Calculated properties

pair of neutral Li and Re atoms in vacuum, state: lowest found, energy reference: free atoms | scalar-relativistic PBE0 (remark: not checked against measurements) | interaction potential at an internuclear distance of 0.125 Å: 9388.3 eV | interaction potential at an internuclear distance of 0.15 Å: 6687.1 eV | interaction potential at an internuclear distance of 0.2 Å: 3691.9 eV | interaction potential at an internuclear distance of 0.25 Å: 2240.9 eV | interaction potential at an internuclear distance of 0.3 Å: 1463.9 eV | interaction potential at an internuclear distance of 0.35 Å: 1001.6 eV
C2H5* → CH3CH* + H* on C49 TiSi2(021) (Si-terminated, a < c < b setting) | harmonic transition-state theory on rev-vdW-DF2 (remark: this method missed its lab check on barriers) | base-10 logarithm of the forward reaction rate constant in s⁻¹ at 200 °C: 4.2 | base-10 logarithm of the forward reaction rate constant in s⁻¹ at 300 °C: 5.7 | base-10 logarithm of the forward reaction rate constant in s⁻¹ at 400 °C: 6.8 | base-10 logarithm of the per-site reverse rate constant in s⁻¹ at 300 °C and unit coverages: 8.9
gaseous TiF4(PMe3), name: tetrafluoro(trimethylphosphine)titanium | binary-encounter-Bethe (BEB) theory on Hartree-Fock orbitals with an ωB97M-V threshold (remark: not checked against measurements; Hartree-Fock's electronic state may differ from DFT's) | total electron ionization cross section at 70 eV: 16.7 Å² | total electron ionization cross section at 100 eV: 17.1 Å² | total electron ionization cross section at 200 eV: 14.6 Å² | total electron ionization cross section at 500 eV: 9.16 Å² | total electron ionization cross section at 1000 eV: 5.71 Å²
amorphous Ga-Zn oxide (Ga:Zn = 5:1), O atom (bonded to 3 Ga at 1.91 to 2.00 Å), defect-free, quenched sample 1 | HSE06 on r²SCAN geometries (remark: such values missed their lab check; a learned potential made the glass) | nuclear quadrupole coupling constant C_Q of ¹⁷O: 3.33 MHz
TiN (100), bare, reaction Ru(EtCp)2 → C14H17Ru* + H* (by C-H scission, on the surface's metal atoms; Ru(EtCp)2 = bis(ethylcyclopentadienyl)ruthenium) at a full inhibitor layer of dichlorodimethylsilane (bound by SiMe2Cl2 → SiC2H6Cl* + Cl*; 1.7 per nm²), less one molecule per cell,, 1.78 nm² supercell, gas pressure 10 Pa | transition-state theory on optB88-vdW//r²SCAN+rVV10 (remark: not checked against measurements; from a constrained structure, not a true saddle; its electronic state is in doubt; other bonds change too; with estimated vibrations) | Arrhenius activation energy referenced to the adsorbed state at 250 °C: 1.01 eV | log10[k(250 °C)/s⁻¹] for the adsorbed precursor state reacting: 3.8 | decadic logarithm of the reaction probability per incident molecule at 250 °C: -1.2
fluorinated α-Al2O3(0001), with 15.3 F per nm², reaction Al* + 3 F* + 3 H2O(g) → Al vacancy + Al(OH)3(g) + 3 HF(g) at a top Al atom (originally bonded to 3 O and 3 F), 1.37 nm² cell | HSE06-D3(BJ)//r²SCAN+rVV10 (remark: r2SCAN+rVV10 missed its lab check on which materials etch) | overall reaction energy per removed atom: 5.98 eV
rutile tin dioxide (P42/mnm), N substituting for O, charge +1, spin 1, about Cs symmetry, nucleus: N with 3 Sn at 2.14 to 2.43 Å, part of the defect and with the most spin | r²SCAN on HSE06 geometries (remark: this charge is never the stable one) | quadrupolar coupling constant CQ for nitrogen-14: -4.70 MHz | atomic spin population (Voronoi partitioning): 1.587 electrons
F-atom loss on electron ionization of gaseous SiHFI2 (products: SiHI2⁺ + F + 2 e⁻) | ωB97M-V//ωB97X-D3(BJ) (remark: not checked against measurements) | thermodynamic energy threshold E_thr at 0 K: 13.68 eV
orthorhombic MgAlSi (Pnma), monocrystalline with (011) top facet, current flow in the plane of that facet and normal to [100], zero surface specularity | r²SCAN + a Boltzmann size-effect model (remark: not checked against measurements; its bulk resistivity comes from a calculation that missed its lab check) | electrical resistivity at T = 295 K for a square cross-section interconnect line with 5 nm width: 31.8 micro-ohm cm | electrical resistivity at T = 295 K for a square cross-section interconnect line with 10 nm width: 20.7 micro-ohm cm | electrical resistivity at T = 295 K for a square cross-section interconnect line with 20 nm width: 15.1 micro-ohm cm
single Pt adatom on a (1×1) Pt monolayer on W(110) | transition-state theory on PBEsol with r²SCAN+rVV10's prefactor (remark: not checked against measurements; the added element's arrangement is assumed) | per-path rate constant for hopping in the lowest-barrier direction at 25 °C: 32000 s⁻¹ | per-path rate constant for hopping in the lowest-barrier direction at 100 °C: 1e+06 s⁻¹ | per-path rate constant for hopping in the lowest-barrier direction at 250 °C: 5.5e+07 s⁻¹ | per-path rate constant for hopping in the lowest-barrier direction at 400 °C: 5e+08 s⁻¹
monoclinic gallium(III) oxide, vacancy on the O sublattice, q = 0, 3-fold coordinated O site, host O–Ga bond lengths 1.84–1.94 Å | DFT-r2SCAN (remark: such values missed their lab check) | O 1s BE shift vs. defect-free bulk in the initial-state approximation (single atom 3.0 Å from the defect centre, higher-valued of 2 environments at this distance): 0.02 eV
orthorhombic Ni5Al3 (Cmmm), Ni on Al's site paired with one Al vacancy, with lattice parameters ordered a < b | DFT-r2SCAN (remark: this method missed its lab check on diffusion in compounds; a lower form of the defect may exist) | Em along c: 1.57 eV | Q∥c (formation plus migration), stoichiometric crystal at 300 °C: 3.60 eV
diffusion of the N self-interstitial along the (10-12) twin boundary in WC-type TaN | DFT-r2SCAN (remark: not checked against measurements) | migration energy barrier in the [1-210] direction: 0.99 eV | migration energy barrier in the [10-1-1] direction: 3.40 eV | migration barrier along the easiest direction, referenced to bulk: -1.71 eV | migration barrier in the easiest direction minus the bulk's, plus the segregation energy: -6.90 eV
unsupported single-layer h-BN containing one B monovacancy (V_B) with a single Br atom on it, position: landing site | HSE06-D3(BJ) on r²SCAN+rVV10 geometries | size of the largest atomic moment that opposes the main one (in its PAW sphere): 0.61 μB | size of the largest atomic moment (in its PAW sphere): 0.62 μB | calculated E_LUMO − E_HOMO at Γ (71 sheet atoms per periodic cell): 2.72 eV
monoclinic HfO2 (P21/c), interstitial Fe, charge +3, 3 unpaired electrons | DFT-HSE06 | d(Fe–O) for the 5th–6th nearest O atoms: 2.58 Å | k_stretch(Fe–O) for the 5th–6th nearest O: -1.3 eV/Å²
amorphous oxide with a metal composition of In:Ga:Zn = 10:1:1, In atom (bonded to 5 O; to 6 O without the defect; 2.53 Å from the defect) at interstitial H (charge -1; as a hydroxyl; nearest metals In at 2.5 Å, In at 2.8 Å, In at 2.8 Å, Ga at 2.8 Å and Zn at 2.9 Å) | DFT-r2SCAN (remark: such values missed their lab check, which had only other elements; a learned potential made the glass; it may ionize in a larger cell; metals trap two of the electrons, and in HSE06 such forms are almost never as stable as charge +1; includes a lasting rearrangement of the glass; the sign means little, as η is near 1) | indium-115 quadrupolar coupling C_Q: -278 MHz | asymmetry parameter of the nuclear quadrupole interaction: 0.99
Ti-site-substituted SrTiO3 in the perovskite structure (1 Ce per 8 f.u.), stress-free, space group R3, pseudocubic axes a ≤ b ≤ c | DFT (LDA) (remark: the same calculation in r2SCAN+rVV10 missed its lab check; the cell is polar, so this may be a frozen ferroelectric's response; omits the quantum motion that keeps real SrTiO3 non-polar) | soft phonon frequency for polarization along a: 167 1/cm | soft-mode frequency ωs in the b direction: 167 1/cm | soft-mode frequency (E ∥ c): 167 1/cm | a-axis soft-mode contribution normalized to the a-axis ionic dielectric constant: 0.12 | soft-mode dielectric strength normalised to the sum over all polar phonons (E ∥ b): 0.12 | proportion of the ionic dielectric response along c arising from the soft phonon: 0.12
one Co atom on a free-standing 1H-WSe2 monolayer with an Se tetravacancy, two adjacent sites vacant in both the top and bottom faces, where the atom settles on the sheet | r²SCAN+rVV10 | electrons lost by Co according to Bader charge analysis: 0.06 e | μ_Co (Hirshfeld): 2.03 μ_B | total magnetic moment: 3 μ_B | shortest Co–W distance d_min: 2.43 Å | shortest Co–Se distance d_min: 2.48 Å
SiOCH, modeled as methylated amorphous SiO2 with 2.8 Si-CH3 and 1.4 OH per nm², TiBr4 adsorbed, 1.45 nm² of surface per supercell | HSE06-D3(BJ)//r²SCAN+rVV10 (remark: not checked against measurements; one patch of a glass that a learned potential made; the slab may have a lower form) | non-dissociative adsorption energy (negative if bound): -0.76 eV
RhF6 adsorbed on RhSi(011) (MnP type, b < a < c setting) with Si termination | r²SCAN+rVV10//rev-vdW-DF2 (remark: the same calculation in rev-vdW-DF2 missed its lab check on binding energies) | harmonic Gibbs free energy of adsorption at 10 Pa and 200 °C: -5.68 eV | harmonic Gibbs free energy of adsorption at 10 Pa and 300 °C: -5.44 eV | harmonic Gibbs free energy of adsorption at 10 Pa and 400 °C: -5.21 eV
an extra Cl atom in amorphous Ta2N, in one cell, at the most stable site, with nearby atoms Ta 2.44, Ta 2.46, Ta 2.50, Ta 2.72 Å away | DFT-r2SCAN (remark: a learned potential made the glass) | vibrational frequency ν_min of Cl (lowest of 3 modes, fixed host): 244 1/cm | median of the three chlorine vibration frequencies in the frozen-host approximation: 279 1/cm | vibration frequency of the stiffest of the three chlorine modes in a static host: 315 1/cm
Nb (Im-3m), free-standing 0.63 nm diameter [110] nanowire, 8 atoms per repeat | PBEsol on rescaled r²SCAN geometries | N(EF): 0.770 states/(eV atom)
the reaction HCl* → Cl* + H* on Al-terminated θ-CuAl2(001) | RPBE//rev-vdW-DF2 | reaction barrier measured from the adsorbed reactant: 0.16 eV | apparent activation energy relative to the gas-phase reactant: 0.10 eV
the aqueous cleavage of the Ge-Ge bond of Ge(GeH3)(OH)2-GeH3 (a cluster model of germanium) by NH3, 3 further explicit waters, etchant at 1 mol/L, direct path with no adduct | ωB97M-V/SMD//B3LYP-D4 (remark: this method missed its lab check; the change with temperature is unreliable; ωB97M-V's barriers for Ge and SiGe are far above those from measured etch rates) | activation free energy at 80 °C (largest rise from the reactants or any earlier minimum): 141.7 kJ mol⁻¹ | base-10 logarithm of the per-bond Eyring rate in s⁻¹ at 80 °C and an etchant concentration of 1 mol L⁻¹: -8.1